Calculated properties

- amorphous Hf0.61Si0.24Zr0.15O1.381N0.413: DFT-r2SCAN (remark: a learned potential made the glass) static dielectric constant 17.2